Task: estimate the r2SCAN meta-GGA result for orthorhombic ordered PdPtCd4Mg1.5Zn0.5 in #42 (remark: doubtful: it includes the strain energy of another functional's geometry).
Answer: enthalpy of mixing ΔH_mix from the Pmm2 end members PdPtCd4Zn2 and PdPtCd4Mg2 -2.913 meV per atom